Simulation summary

| crystal | space group | system | theory | result |
|---|---|---|---|---|
| FrCs3Br4 | Cmmm | -0.75% biaxial strain in the (010) plane | r²SCAN | longest Fr bond length in the first coordination shell 3.715 angstrom; (010) out-of-plane strain 0.196 % |
| FrAu2CuSe2 | C2/m | -2% uniaxial strain along [010] | r²SCAN | longest Fr bond length in the first coordination shell 4.570 angstrom |